Task: estimate the r2SCAN result for tetragonal InCu3 in I4/mmm.
Answer: calculated Eg 0.0 eV

Task: estimate the HISS result for a (100)-oriented tetragonal RuMnCaSi2 surface in I-4m2 (film thickness 7.9 Å) (remark: doubtful: it includes the strain energy of another functional's geometry).
Answer: surface formation energy 1.6 J m-2

Q: What does r2SCAN+rVV10 give for a (11-20)-oriented rhombohedral KNCO surface in R3m (film thickness 8.3 Å)?
A: The surface formation energy is 0.2 J m-2.

Task: estimate the LDA result for ZrRu2Sn in Fm-3m.
Answer: DOS within ~0.4 eV of EF 0.219 states/eV per atom